Bi₂PdCs₂ [#63], (010) surface plane, slab thickness = 7.6 Å / PBEsol+DMFT / maximum PM-phase persistent d-shell moment 0.011 μ_B / max. d-shell μ_inst 0.602 μ_B
cubic AlF₃, Ge_Al defect, 1 out of 16 / HSE / calculated widest band gap in the vicinity of the Fermi level 5.161 eV / calculated energy gap between occupied and unoccupied states 2.006 eV / total magnetization of the cell 1 μ_B / maximum site-projected spin moment 0.350 μ_B [experiment: undoped AlF3 (R-3c): band gap = 11.0 eV (approximate value)]
Cu8O7 [I-4m2], neutral O vacancy (site 5 of 5), 30-atom cell / r²SCAN / mean density of states in a window of roughly ±0.4 eV centred on EF 0.272 states/eV per atom / spin polarisation of the electronic states near the Fermi level -21.71 % / total magnetization of the cell 9.918 μ_B / maximum site-projected spin moment 0.659 μ_B
Ta₂TiSi₅Ge [#5] / r²SCAN / V/N 14.5 A^3/atom